Simulation summary

beryllium telluride (BeTe) [P6_3mc] / HSE06 with spin-orbit coupling where it matters, at 300 K / m*_DOS,e (HSE06) 2.42 mₑ